First-principles data

| Crystal | System | Theory | Pd-O bond length (3 nearest O atoms) [Å] | Radial force constant k_r between Pd and each of its 3 nearest O neighbours [eV/Å²] | Pd–O distance (4th to 6th nearest O atoms) [Å] | Bond-stretching force constant k between Pd and its 4th through 6th closest O atoms [eV/Å²] |
|---|---|---|---|---|---|---|
| alpha-Al2O3 | Pd atom occupying an Al lattice site, defect charge of +1 | r2SCAN | 1.98 | 14.0 | 1.99 | 12.4 |